| Formula | Symmetry | System | Method | Result |
|---|---|---|---|---|
| rhombohedral AlGa2LuO6 | R3, #146 | - | SevenNet-l3i5 (machine-learned potential) | volume 11 Å³/atom |
| wurtzite zinc oxide | - | -2% uniaxial deformation along [0001] | PBE | mean transverse strain 0.643 % |